ErMgAg (space group P-62m) by a learned potential, harmonic, on a structure that the potential relaxed and DFT didn't => lowest Γ-point optical phonon frequency from a machine-learned potential (negative if imaginary) 63 cm^-1, ω_max(Γ) (MLIP, no LO-TO splitting) 250 cm^-1, minimum phonon frequency over cell-doubling q-points with a machine-learned interatomic potential (negative values denote imaginary frequencies) 41 cm^-1, largest imaginary phonon frequency from a machine-learning potential (given as negative, 0 if none) 0 cm^-1, highest phonon frequency from a machine-learned interatomic potential 257 cm^-1, MLIP-predicted mean phonon wavenumber 127 cm^-1
rocksaline MgMoN2 by HSE06 with spin-orbit coupling where it matters, at 300 K => electron density-of-states effective mass (HSE06) 3.24 mₑ
La1 Mo1 N3 (space group C2/c) by r2SCAN meta-GGA => theoretical E_g 2.41 eV
Cd4 P3 Rb1 (space group P4/mmm), (103) facet by r2SCAN+rVV10 => specific surface energy 0.48 J m⁻²
Cu1 La1 O3 (space group R-3c) by r2SCAN with the coupling to phonons => r2SCAN Sommerfeld coefficient 4.42 mJ/(mol K²)
Ag1 In5 Te8 (space group P-42m) by r2SCAN meta-GGA => total magnetic moment per atom 0.00 Bohr magnetons per atom
Ga1 Nb1 Zr1 (space group I4/mmm) by r2SCAN meta-GGA => calculated density 7.44 g/cm3, energy relative to the most stable decomposition products -2 meV/atom, cohesion energy 5.49 eV per atom, DOS at the Fermi level 0.86 per eV per atom
Fe2 La2 N1 Si2 (space group C2/m) by r2SCAN meta-GGA => mean atomic volume 18.2 Å^3/atom
Al2 O5 Sn1 (space group P-1) by r2SCAN meta-GGA => r2SCAN-calculated ε_inf 3.48
bytízite (Cu3SbSe3) by HSE06+D3 => theoretical direct gap E_g^dir 1.67 eV, calculated density 6.65 g/cm3, energy relative to the most stable decomposition products 5 meV/atom
CaLa2Sb2 (space group P4/mbm) by r2SCAN+rVV10 => spectral width of the hyperbolic region 0.00 eV, chroma √(a*² + b*²) 5, color coordinate L* 67, a* value 3, yellowness (b*) -4, smallest eigenvalue of the plasma frequency tensor 1.28 eV
Er1 Ni1 Sn1 (space group Pnma), (201) facet, treated as non-magnetic by r2SCAN meta-GGA => specific surface energy 1.35 J m⁻²
ordered Ge0.125Si0.875 (space group P-43m), wavelength: 940, thickness: 800, diameter: 10, bias: 2.8, gap: HSE06, bands: hse06, shift: 0.29 by HSE06, with r2SCAN's spin-orbit correction and a shift set by hand (remark: with an input set by hand) => theoretical band gap energy E_g of the photodiode material 1.22 eV
Mn2Fe5Al (space group I4/mmm), (116) surface by r2SCAN meta-GGA => specific surface energy 2.36 J m⁻²
Na2Pt(OH)6 (space group R-3) by HSE06 hybrid DFT => theoretical E_g 4.40 eV
F9 Mn1 Ti2 (space group Cc) by r2SCAN+U => B_0 16 GPa
N6 Nb5 (space group P6_3/mcm) by DFT (PBEsol) => phonon-limited electrical resistivity at 300 K in the lowest-resistivity direction 91.20 μΩ-cm, ratio of the largest to the smallest principal resistivity 1.27, phonon-limited electrical resistivity at 77 K from the Ziman formula 10.17 μΩ-cm, temperature coefficient of resistivity (TCR) due to electron-phonon scattering at 300 K 0.432 % per K, Drude scattering time τ at 300 K 5.4 fs, PBEsol plasma energy 2.91 eV
W2Mo3Si3 (space group Ibam) by r2SCAN meta-GGA => total magnetic moment per atom 0.00 Bohr magnetons per atom
ordered Mg0.75Cd0.25Fe2 (space group R3m) by r2SCAN meta-GGA => calculated density 6.01 g/cm3, energy relative to the most stable decomposition products 195 meV/atom, cohesion energy 3.46 eV per atom, DOS at the Fermi level 0.75 per eV per atom
Bi1 S3 Sc1 (space group R3c) by r2SCAN meta-GGA => lattice thermal conductivity along the a axis at 300 K from the Boltzmann transport equation with r2SCAN 2.07 W/m-K, lattice thermal cond. κ_latt ∥ b (T = 300 K, r2SCAN, Boltzmann eq.) 2.07 W/m-K, r2SCAN BTE lattice thermal conductivity along c at 300 K 2.55 W/m-K, Λ at κ_cum/κ_L = 0.5 (r2SCAN phonon BTE, 300 K) 51.8 nm, isotope-pure κ_ph at T = 300 K, averaged over directions (BTE, r2SCAN) 2.23 W/m-K, four-phonon scattering rate of heat-carrying phonons normalized to their total rate at 300 K (Boltzmann equation, r2SCAN functional) 11.0 %
TcIn (space group I4/mmm) by r2SCAN with the coupling to phonons => Sommerfeld coefficient γ (r2SCAN, SOC-corrected where applicable) 2.80 mJ/(mol K²)
Al1 Cd1 Cu1 Te3 (space group C222_1), temperature: 600, bands: hse06, carriers: electrons, doping: 19 by r2SCAN's bands fitted to HSE06's (with spin-orbit coupling) => band gap used in the calculation (HSE06 with spin-orbit coupling) 1.65 eV
As1 In1 S1 Zn1 (space group R3m) by derived from AMSET without the carriers' screening of phonons (r2SCAN's bands fitted to HSE06's, with spin-orbit coupling), and from the phonons' Boltzmann equation (r2SCAN) => peak p-type ZT at 600 K with the lattice thermal conductivity scaled from 300 K 0.127
ordered RhSn0.5Si0.5 (space group Pmmn) by r2SCAN meta-GGA => shear modulus G 72 GPa, Young's modulus (Y) 188 GPa